Formula, Space group, System, Functional, Remark, Result
alpha-cristobalite SiO2 (101) surface carrying 4.9 × 10¹⁴ single silanols/cm², -, "band of the O-H stretch of hydrogen-bonded OH bonded to Si (the higher in wavenumber of 2 such; one mode per cell) at the reacting site after the step O-Ru(EtCp)* + N2H4 → O-Ru(NHNH2)* + EtCpH (earlier: Ru(EtCp)(dmpd) binds at O-H and loses dmpd as Hdmpd; dmpd = 2,4-dimethylpentadienyl), computational cell 1.6 nm² in area", PBEsol, the product may have lower forms, average length of the stretching bonds 1.002 Å
amorphous In-Ga-Zn-O (In:Ga:Zn = 3:1:1), -, "In atom (bonded to 5 O; 3.43 Å from the defect) at interstitial H (charge -1; as H on metal; nearest metals Zn at 1.6 Å, In at 1.9 Å, In at 3.0 Å, In at 3.4 Å and In at 3.5 Å)", LAK on r2SCAN geometries, "such values missed their lab check, which had only other elements; a learned potential made the glass; usually not the lowest form at this charge", ¹¹⁵In quadrupolar coupling constant C_Q -257 MHz
thermal ALD of Ti5Si3 from sequential [Ti(CH3CH(CH3)O)4] and then Si3H8 pulses on mixed Si/Ti-terminated Ti5Si3(0001), -, "doses: 10 Pa for 2 s then 100 Pa for 10 s, with 5 s purges", a mean-field microkinetic model on optB88-vdW//rev-vdW-DF2 (worse than guessing on published processes), "this model missed its lab check; the model has no sink for the precursor's carbon, so any that stays limits growth; no growth of Ti5Si3; that may be false, as this functional puts deposition too far uphill", net Si growth per cycle at 100 °C 0.00 atoms/nm²; net Ti growth per cycle at 100 °C 0.00 atoms/nm²
monoclinic ZrO2, P21/c, "N on O's site next to Ti on Zr's site, charge +2, spin 1/2, on the O site with 3 Zr at a mean 2.09 Å, about C1 symmetry, nucleus: Zr with 7 O at 2.02 to 2.29 Å, 3.07 Å from the atom with the most spin", HSE06, -, Voronoi spin population of the atom 0.012 electrons; local s-channel spin population (PAW-sphere projection) 0.004 electrons; PAW-sphere p spin population of the atom 0.002 electrons; d-orbital spin population in the atom's PAW sphere 0.007 electrons
Li_Zr substitutional defect in amorphous Cu50Zr50, -, mean of the per-site values, r2SCAN, this method missed its lab check; a learned potential made the glass; only 1 site gave a value; sites were chosen for an easy hop of the host's atom, vacancy-hop activation energy relative to Zr self-diffusion (migration barrier difference minus binding energy) 0.04 eV
zinc-blende gallium arsenide, #216, "H-Ga pair (H_i–Ga_As), minimum-energy configuration at every charge state", HSE06, the spin is unsure, "(+1/0) charge transition level above the VBM at -1.5% hydrostatic volume change 0.186 eV; (+1/0) charge transition level above the VBM at +1.5% hydrostatic volume change 0.238 eV; defect level (+1/0) above E_v with -2% biaxial strain in the (001) plane, in the energetically preferred orientation 0.112 eV; defect level (+1/0) above E_v with +2% biaxial strain in the (001) plane, in the energetically preferred orientation 0.135 eV; Fermi level above E_V at which the stable charge state changes between +1 and 0, for the lowest-energy defect orientation at -1% strain under uniaxial stress along [110] 0.174 eV; Fermi level above E_V at which the stable charge state changes between +1 and 0, for the lowest-energy defect orientation at +1% strain under uniaxial stress along [110] 0.198 eV"
hafnium oxide (HfO2), #29, "Sr-N pair (Sr_Hf–N_O), minimum-energy configuration at every charge state", r2SCAN, not checked against measurements, "(-/0) defect level above the top of the valence band 1.42 eV; rate of change with pressure of E_T − E_V for the (0/-1) level -14 meV/GPa; pressure dependence of the (0/-1) level depth below E_C, d(E_C − E_T)/dP 25 meV/GPa"
amorphous In-Ga-Zn-O (In:Ga:Zn = 1:4:1), -, "In atom (with a share of the trapped electrons; neighbours O at 2.07, 2.10, 2.11 and 2.21 Å; nearest metal Ga at 2.61 Å; 4.79 Å from the defect) at interstitial H (charge -1; as a hydroxyl; nearest metals Ga at 2.5 Å, Ga at 2.6 Å, In at 2.8 Å, Ga at 2.8 Å and Ga at 3.6 Å)", r2SCAN ΔSCF, "not checked against measurements; a learned potential made the glass; metals trap two of the electrons, and in HSE06 such forms are almost never as stable as charge +1; without the cell's charged background, about 0.2 eV higher per unit of positive charge", In 3d binding energy relative to the average for indium in the defect-free film -0.16 eV
amorphous In-Ga-Zn-O (In:Ga:Zn = 1:3:6), -, "In atom (bonded to 5 O; to 6 O without the defect; 2.48 Å from the defect) at an O vacancy (charge 0; the missing O was bonded to 3 In and 1 Zn; nearest metals In at 2.0 Å, Zn at 2.4 Å, In at 2.5 Å, In at 2.5 Å and In at 3.0 Å)", r2SCAN, not checked against measurements; a learned potential made the glass; it may ionize in a larger cell; with the core hole its sign may differ, "initial-state chemical shift of the In 1s binding energy from its mean in the defect-free film 0.12 eV; In 1s BE shift (initial state only, same atom, defective minus pristine) 0.10 eV"
a-Ga-Zn-O (cation ratio Ga:Zn = 1:1), -, "Zn atom (bonded to 4 O; 2.79 Å from the defect) at interstitial H (charge +1; as a hydroxyl; nearest metals Ga at 2.4 Å, Ga at 2.5 Å, Zn at 2.8 Å, Zn at 2.8 Å and Ga at 3.0 Å)", r2SCAN, "not checked against measurements; a learned potential made the glass; without the cell's charged background, about 0.2 eV higher per unit of positive charge; with the core hole its sign may differ", "initial-state chemical shift of the Zn 1s binding energy from its mean in the defect-free film 0.35 eV; Zn 1s BE shift (initial state only, same atom, defective minus pristine) 0.25 eV"
alpha-quartz germanium dioxide, #152, "H interstitial, net magnetization 1 μB (q = 0), 0 μB (q = -1)", r2SCAN + one-dimensional multiphonon theory with HSE06 coupling, "one charge is never the lowest (negative U); one vibration describes it poorly; such values missed their lab check badly, and real capture can be far faster", electron capture cross section by direct multiphonon emission at room temperature for the defect in charge state 0 1.2e-17 cm²
added Ir atom in a-La2O3, -, "net charge +3, Fermi energy at midgap, cell average over ground-state sites", r2SCAN+rVV10 on r2SCAN geometries, not checked against measurements; a learned potential made the glass; the glass settled further in some cells, E_sol vs. bulk Ir 2.00 eV; E_sol (ref. free Ir atom) -5.58 eV